Computed values

Crystal, Space group, Case, Theory, Remark, Result
monoclinic Ag2TeO3, P2_1/c, "(001) surface, 10.8 Å film", MS1, -, E_vac − E_CBM 3.2 eV
monoclinic intermetallic CoPt3Cu4, C2, -, HSE06, -, electronic density of states near the Fermi level (within about 0.4 eV) 0.265 states/eV per atom; degree of spin polarisation around EF -18.22 %; highest spin magnetic moment among all atomic sites 2.515 Bohr magnetons
rhombohedral Sc2AsS, R-3m, -, PBEsol, -, electronic density of states near the Fermi level (within about 0.2 eV) 0.375 states/eV per atom; mean Fermi speed 6.133 10⁵ m/s
ordered Ba0.8Ca0.2Te, -, "(11-20) slab, about 10 Å thick ({110} on the underlying cubic axes), with Pb for the outermost Ba", r²SCAN, -, E_vac − E_CBM 4.0 eV
monoclinic indium gallium aluminum antimonide InGa3Al2Sb6, C2, "neutral Al antisite on the Ga site (site 2 of 3), 36-atom cell, from the pure elements", PBEsol, -, formation energy E_f 0.0 eV
CoPd5As, P4/mmm, "neutral As interstitial, 28-atom cell, from the pure elements", optPBE-vdW, doubtful: it includes the strain energy of another functional's geometry, formation energy E_f 1.1 eV
orthorhombic zirconium tantalum carbide ZrTaC2, Pmmn, "(010) surface, 4.6 Å film", r²SCAN+rVV10, -, work function Φ 3.1 eV
monoclinic cobalt vanadium oxide CoVO4, C2/m, -, r²SCAN, -, minimum nearest-neighbour distance 1.638 Å
h-W2N3, -, "free-standing 2D crystal, 1 layer", optB88-vdW, -, work function Φ 7.2 eV
orthorhombic ordered Hg0.5Zn0.5Te, Pmn2_1, -, r²SCAN+rVV10, -, computed energy band gap 0.5 eV
HfTaSe3Te, P3m1, "neutral Ta-on-Hf antisite, 24-atom cell", HSE06+D3(BJ), -, electronic density of states near the Fermi level (within about 0.4 eV) 0.380 states/eV per atom
trigonal intermetallic Sc2HfRu3, P-3m1, -, TM, -, electronic density of states near the Fermi level (within about 0.4 eV) 0.681 states/eV per atom
Pt4Ni2GeSi2, Pm, -, v2-sregTM, -, electronic density of states near the Fermi level (within about 0.4 eV) 0.278 states/eV per atom
tetragonal intermetallic Ta5Nb4Ru, P4/mmm, -, PET-MAD-S 1.6 (machine-learned potential), -, formation energy -0.1 eV/atom
Rh2B, Pnma, "(010) surface, 3.8 Å film", r²SCAN, -, electronic density of states near the Fermi level (within about 0.2 eV) 1.345 states/eV per atom
tetragonal intermetallic La2Ag3CuSn4, P-4m2, "neutral Ag antisite on the Sn site (site 2 of 3), 30-atom cell", r²SCAN, -, average outward relaxation of the first-neighbor shell around the defect 0.004 Å; max. displacement of host atoms 0.131 Å
tetragonal AgZnAsO4, I-4, "(100) surface, 5.0 Å film", r²SCAN, -, E_vac − E_VBM 6.7 eV
TaCo, Cmcm, "(010) surface, 8.3 Å film", HISS, -, electronic density of states near the Fermi level (within about 0.2 eV) 0.396 states/eV per atom
triclinic La2Co2BC3, P1, -, MACE-MPA-0 (machine-learned potential), -, formation energy -0.4 eV/atom
barytocalcite Ba0.5Ca0.5CO3, -, "(010) surface, 10.4 Å film", HSE06, -, computed energy band gap 5.6 eV
InGa4P5, R3m, "(11-20) surface, 7.8 Å film", PBEsol, -, E_vac − E_CBM 4.2 eV
monoclinic niobium chromium sulfide NbCrS5, P2_1/m, "free-standing 2D crystal, 1 layer", HSE06, -, electronic density of states near the Fermi level (within about 0.2 eV) 0.210 states/eV per atom; degree of spin polarisation around EF 43.90 %; highest spin magnetic moment among all atomic sites 2.838 Bohr magnetons
LaY4Ag, P4/mmm, "(110) surface, 10.1 Å film", PBEsol, -, surface energy per unit area 1.0 J m-2
orthorhombic magnesium phosphide MgP2, Cmce, "Pb substitutional on P (3-fold site), 1 in 48", r²SCAN, -, total magnetization of the cell 1 Bohr magnetons; highest spin magnetic moment among all atomic sites 0.153 Bohr magnetons